Crystal, Space group, System, Theory, Result
InGaZnO4, P2/m, "Os on Ga's site, Ga and Zn ordered in rows, charge 0, spin 3/2, about Cs symmetry", PBEsol on HSE06 geometries, net spin on all the Ga atoms 0.04 electrons; net spin on all the In atoms 0.01 electrons; net spin on all the O atoms 0.84 electrons; net spin on all the Os atoms 2.00 electrons; net spin on all the Zn atoms 0.11 electrons
wurtzite GaN, "P63mc, #186", "defect pair of silicon replacing gallium and a nitrogen self-interstitial, charge +1, spin 1/2, about Cs symmetry", r2SCAN on HSE06 geometries, net spin on all the Ga atoms 0.02 electrons; net spin on all the N atoms 0.95 electrons; net spin on all the Si atoms 0.03 electrons